formula, theory, density of states within about 0.2 eV of the Fermi level [states/eV per atom], mean Fermi velocity [10⁵ m/s]
cubic tantalum carbide, DFT-PBE, 0.321, 9.431